First-principles data

We ran DFT (PBEsol) on tetragonal Mn4VFeTi2N2 in I4/mmm (remark: doubtful) and found that its ΔEf is -0.45 eV per atom.
We ran TASK on Pd2PtAuZn in Cmcm and found that its computed energy band gap is 0.00 eV.
When tetragonal CdBe2HgTe4 in I-42m is calculated with DFT (r2SCAN), the CBM effective mass is 0.27 m_e.
When trigonal NbPtSe2Te2 in P-3m1 is calculated with r²SCAN+rVV10, the theoretical density is 7.930 g cm⁻³, the mean NN distance is 2.659 Å, the unit-cell edge length a is 3.714 Å, the c-axis lattice parameter is 12.29 Å and the average of the 6 shortest interatomic distances from the Nb site is 2.805 Å.
We ran DFT (r2SCAN) on monoclinic TiPd2Ag4 in C2/m (+0.5% uniaxial strain along [010]) and found that its atomic volume is 16.3 Å³ per atom.
We ran MACE-MPA-0 (machine-learned potential) on rhombohedral Ru2PtAl4 in R-3m and found that its stiffness matrix element C44 is 73.10 GPa, its Poisson's ratio νH in the Hill approximation is 0.303, its longitudinal acoustic velocity (polycrystalline average) is 6.005 km s⁻¹, its transverse wave speed cT in a polycrystalline solid is 3.192 km s⁻¹ and its θD^el is 431.0 K.
When Zr2Au4Mg3 in C2/m (on the lattice of Zr2Au4Zn3) is calculated with DFT (r2SCAN), the mean NN distance is 2.698 Å and the average first-shell bond length around the Mg site is 2.978 Å.
When monoclinic AuAg4CuSn4 in Pm (+1% biaxial strain in the (100) plane, other dimensions held) is calculated with DFT (r2SCAN), the DOS within ~0.2 eV of EF is 0.300 states/eV per atom.